Calculated properties

When GaAlN2 [Pmc21] is calculated with DFT-r2SCAN, the net spin moment is 0.00 μ_B/atom. We ran DFT-r2SCAN on HfRuIrIn [P6_3mc] (remark: the magnetic order is undecided) and found that its net spin moment is 0.11 μ_B/atom. We ran DFT-r2SCAN on Tc5CoIr2 [Amm2] and found that its net spin moment is 0.00 μ_B/atom. We ran r2SCAN+U+rVV10 on Ni4(Se2O7)(SeO4)3 [Amm2] and found that its net spin moment is 0.00 μ_B/atom. We ran DFT-r2SCAN on Pd3AlH [P4/mbm] and found that its net spin moment is 0.00 μ_B/atom. We ran DFT-r2SCAN on Ti7WC8 [Fm-3m] and found that its net spin moment is 0.00 μ_B/atom. When Ca3Pb3Bi6Te16 [R-3m] is calculated with DFT-r2SCAN, the net spin moment is 0.00 μ_B/atom. We ran DFT-HSE06 on AgAlSi2O6 [C2/c] and found that its net spin moment is 0.00 μ_B/atom. We ran DFT-r2SCAN on GdTiNbO6 [Pna2_1] (remark: the magnetic order is undecided) and found that its net spin moment is 0.00 μ_B/atom. When Pt2HfIn [Fm-3m] is calculated with DFT-PBEsol, the net spin moment is 0.00 μ_B/atom. When NdCuO2 [R-3m] is calculated with optB86b-vdW (remark: 4f moments left out), the net spin moment is 0.00 μ_B/atom. When RbTaTeO6 [P4_122] is calculated with DFT-HSE06, the net spin moment is 0.00 μ_B/atom. When Na2Gd2HfSi3O12 [Ibca] is calculated with DFT-r2SCAN (remark: the magnetic order is undecided), the net spin moment is 0.00 μ_B/atom. We ran r2SCAN+rVV10 on Y2O(O2)2 [P1] and found that its net spin moment is 0.00 μ_B/atom. When Cu3VO4 [Pnnm] is calculated with r2SCAN+U, the net spin moment is 0.00 μ_B/atom. When Ru15Os16IrSi32 [Im-3m] is calculated with DFT-r2SCAN, the net spin moment is 0.00 μ_B/atom. We ran DFT-r2SCAN on BaPa3N3Te [P4/nmm] (remark: the magnetic order is undecided) and found that its net spin moment is 0.00 μ_B/atom. We ran DFT-r2SCAN on CeTm2Co [Pnma] (remark: 4f moments left out) and found that its net spin moment is 0.28 μ_B/atom. When NaCeGe2N4 [I-4] is calculated with DFT-r2SCAN (remark: the magnetic order is undecided), the net spin moment is 0.12 μ_B/atom. When TlCdCl3 [Pnma] is calculated with r2SCAN+rVV10, the net spin moment is 0.00 μ_B/atom. When Zr3Ta8C7 [C2/m] is calculated with DFT-r2SCAN, the net spin moment is 0.00 μ_B/atom. We ran r2SCAN+rVV10 on CsCr6Ge5Te18 [P-3m1] (remark: the magnetic order is undecided) and found that its net spin moment is 0.00 μ_B/atom. When AlGeSe [R-3m] is calculated with HSE06+D3, the net spin moment is 0.00 μ_B/atom. We ran DFT-r2SCAN on Zr6Pb2C3H4 [R-3m] and found that its net spin moment is 0.00 μ_B/atom. When Hf3S4 [P63/mmc] is calculated with DFT-r2SCAN (remark: the magnetic order is undecided), the net spin moment is 0.00 μ_B/atom. We ran DFT-r2SCAN on Na2NbO2(AsO4) [C2/c] and found that its net spin moment is 0.00 μ_B/atom. We ran DFT-r2SCAN on Nb3Cu2Pb2 [P4/mmm] and found that its net spin moment is 0.00 μ_B/atom. When Y2Ta2O5N2 [I4_122] is calculated with DFT-r2SCAN, the net spin moment is 0.00 μ_B/atom. When BaCu2Te2 [Pnma] is calculated with DFT-r2SCAN, the net spin moment is 0.00 μ_B/atom. We ran DFT-r2SCAN on Sm2Te3 [Pnma] (remark: 4f moments left out) and found that its net spin moment is 0.00 μ_B/atom. We ran DFT-r2SCAN on SrZr4Tc3Bi [P4/nmm] and found that its net spin moment is 0.00 μ_B/atom. We ran DFT-r2SCAN on VWMnFe3Al2 [R3m] and found that its net spin moment is 0.00 μ_B/atom.